Computed values

With r2SCAN+rVV10//rev-vdW-DF2, we obtain for the step in which surface-bound Al(CH<sub>3</sub>CH(CH<sub>2</sub>)CH<sub>3</sub>)2 and CoCl<sub>2</sub> react to leave Al(CH<sub>3</sub>CH(CH<sub>2</sub>)CH<sub>3</sub>)2Cl and CoCl bound to the (110) face of CoAl terminated by aluminum and cobalt (remark: this method puts whole depositions too far uphill; the energy of spin polarization is rev-vdW-DF2's; the program warned about an electronic state; the slab's lower magnetic state isn't used) a reaction energy (each species adsorbed separately) of 0.01 eV.

With RPBE//r2SCAN+rVV10, we obtain for the etch step *CoCl2 + *Cl → CoCl3(g) (the Co is an adatom, and takes Cl from the terrace) on Co(0001) with 1.2 Cl per nm² on its terrace (0.84 nm² cell) (remark: not checked against measurements) a reaction energy (to the adsorbed products, before desorption) of 0.33 eV.

Calculations on the reaction MoOCl4 → MoOCl3* + Cl* on amorphous Al2O3 with 7.2 F per nm² (1.11 nm² cell) with ωB97M-V//r2SCAN+rVV10 (remark: not checked against measurements; one patch of a glass that a learned potential made; the slab has a lower form) yield a reaction energy (from the separated reactants to the adsorbed products) of -1.21 eV.

With RPBE//rev-vdW-DF2, we obtain for the reaction RhHCl2* + H* → RhCl2* + H2* on the Rh(111) surface (remark: this method puts whole depositions too far uphill) a reaction energy (each species adsorbed separately) of 0.42 eV.

With RPBE//rev-vdW-DF2, we obtain for CH<sub>3</sub>CHCH* → CH<sub>3</sub>CHC* + H* on the Al-terminated θ-CuAl<sub>2</sub>(001) surface (remark: not checked against measurements) a reaction energy (each species adsorbed separately) of 0.71 eV.

Calculations on CH<sub>3</sub>CHCH(ads) → CH<sub>3</sub>CCH(ads) + H(ads) on Si-terminated CoSi<sub>2</sub>(111) with optB88-vdW//rev-vdW-DF2 (remark: not checked against measurements) yield a reaction energy (each species adsorbed separately) of -0.06 eV.

Calculations on the reaction CHCHCCC* → CHCHC* + C2* on Ni/Si-terminated NiSi(111) with rev-vdW-DF2 (remark: not checked against measurements) yield a reaction energy (each species adsorbed separately) of -0.05 eV.

With rev-vdW-DF2, we obtain for SiF<sub>4</sub>(ads) → SiF<sub>3</sub>(ads) + F(ads) on Si-terminated NiSi<sub>2</sub>(111) (remark: not checked against measurements) a reaction energy (each species adsorbed separately) of -0.58 eV.

With optB88-vdW//r2SCAN+rVV10, we obtain for the reaction F* + HfCl4 → Cl* + HfFCl3 on amorphous Si<sub>3</sub>N<sub>4</sub> slab terminated by F (4.3 per nm²) and NH (4.3 per nm²) (1.16 nm² surface unit cell) (remark: not checked against measurements; its edge-sharing tetrahedra may be unusually reactive; one patch of a glass that a learned potential made; the slab has a lower form) a reaction energy (from the separated reactants to the adsorbed products) of -0.64 eV, a reaction energy (from the separated reactants to the separated products) of 0.29 eV and a desorption energy of the gaseous product of 0.94 eV.

With rev-vdW-DF2, we obtain for (CH<sub>3</sub>)<sub>3</sub>CNH(ads) → (CH<sub>3</sub>)<sub>3</sub>CN(ads) + H(ads) on Si-terminated TaSi<sub>2</sub>(10-12) (remark: not checked against measurements) a reaction energy (each species adsorbed separately) of 0.06 eV.

With optB88-vdW//rev-vdW-DF2, we obtain for the surface step Ru(CH<sub>2</sub>CHCHCH<sub>2</sub>)* + O* → Ru* + CH<sub>2</sub>CHCHCH<sub>2</sub>O* on a Ru(10-11) surface (remark: this method puts whole depositions too far uphill) a reaction energy (each species adsorbed separately) of 0.72 eV.

Calculations on the reaction SiF2CH3* → SiFCH3* + F* on Mo(110) with rev-vdW-DF2 (remark: not checked against measurements) yield a reaction energy (each species adsorbed separately) of 0.19 eV.